Simulation summary

Task: estimate the ωB97M-V//ωB97X-D3(BJ) result for the gas-phase addition MoO2Br2 + SiCl(CH3)3 → MoO(Si(CH3)3(O))Br2Cl (remark: not checked against measurements).
Answer: ΔH of reaction at 298 K -26.5 kJ/mol, reaction free energy ΔG at 100 °C and 1 bar 39.1 kJ/mol, reaction free energy ΔG at 200 °C and 1 bar 57.9 kJ/mol, reaction free energy ΔG at 300 °C and 1 bar 76.7 kJ/mol and reaction free energy ΔG at 400 °C and 1 bar 95.4 kJ/mol

Q: What does harmonic transition-state theory on optB88-vdW//rev-vdW-DF2 give for the dissociation of adsorbed Al(CH3)3 into adsorbed Al(CH3)2 and CH3 on the Al/Rh-terminated RhAl(110) surface already bearing 7.9 CH3 per nm² (1.01 nm² surface supercell) (remark: the same calculation in rev-vdW-DF2 missed its lab check on clean surfaces' barriers; the barrier may be too high, as the path starts above the reactants' lowest state)?
A: The log10 k_b (s⁻¹ per site, unit coverages) at 300 °C is 8.9 and the log10 γ (reaction probability per gas-phase collision with the surface, no blocking by the layer, 300 °C) is -18.4.

Q: What does r²SCAN+rVV10//rev-vdW-DF2 give for the reaction Zr(MeCp)2* + H* → Zr(MeCp)* + MeCpH* on Al-terminated D023-ZrAl3(110) (MeCpH: 1-methylcyclopentadiene) (remark: this method puts whole depositions too far uphill)?
A: The reaction energy relative to isolated adsorbed species, without coadsorbate interactions is 0.00 eV.

Task: estimate the HSE06 result for substitutional Te on one S site with an adjacent S vacancy on the opposite side of free-standing monolayer 2H-WS2 (remark: such values missed their lab check).
Answer: acceptor ionization energy (0/1-) 2.01 eV, charge-state transition level (0/1-) under the CBM 0.35 eV and (0/-1) charge transition level relative to the vacuum level -4.10 eV

Q: What does rev-vdW-DF2 give for subsurface chlorine occupying an interstitial position in Mo(100) (areal chlorine concentration 1.3 nm⁻², lowest-energy configuration with the atom 2.15–4.3 Å below the surface) (remark: metastable, as a structure with a displaced host atom lies over 1 eV lower)?
A: The maximum host-atom displacement is 0.89 Å and the E_strain(host) is 4.44 eV.

Task: estimate the HSE06 (partly with r²SCAN force constants) + T-matrix and Boltzmann transport result for a Se substitutional on O (Se_{O}) in sapphire (aluminum(III) oxide) (charge state +4, off-site Se (interstitial–vacancy-like), free-carrier scattering neglected, defect concentration 1×10²⁰ cm⁻³, directionally averaged) (remark: the same calculation in r2SCAN missed its lab check on dopants that give free carriers; the defect's scattering is probably a little low).
Answer: decrease in the lattice contribution to the thermal conductivity at 300 K 41 % and thermal resistivity increment ΔW (300 K) 19 m K/kW

Q: What does harmonic transition-state theory on r²SCAN+rVV10//rev-vdW-DF2 give for the reaction Ru(dmpd)* → Ru* + dmpd* on Ru(10-15) precovered with 13.3 O per nm² (1.35 nm² cell, dmpd: 2,4-dimethylpentadienyl) (remark: the same calculation in rev-vdW-DF2 missed its lab check on clean surfaces' barriers; the layer rearranges into a higher form than its reference, and a lower one may exist; the surface itself rearranges; the search may have missed a lower arrangement of the layer; only an estimate, as no saddle converged)?
A: The log10 k_b (s⁻¹ per site, unit coverages) at 300 °C is -9.5.

Task: estimate the r²SCAN+rVV10 result for polar orthorhombic (Pca21) Hf0.25Zr0.75O2 with Y on 12.5% of the cation sites and compensating vacancies on 3.12% of the O sites (zero stress, single Zr21Hf7Y4O62 SQS, lowest-energy unconstrained switching path found, 32 f.u. reversed) (remark: a more distorted form of the stress-free polar phase is lower).
Answer: transition-state cell volume normalized per cation site 34.22 Å3 and theoretical electronic band gap (at the transition state) 4.29 eV